At the VASP (PBEsol with hybrid band edges) level, Cu₂O doped to 10^15 cm⁻³ with magnesium and grown at 600 °C with the anion chemical potential a fraction 1 of the way from the anion-poor to the anion-rich limit shows an acceptor transition level relative to the VBM of 0.145 eV and a log10(compensating charge concentration [cm^-3]) of 18.15.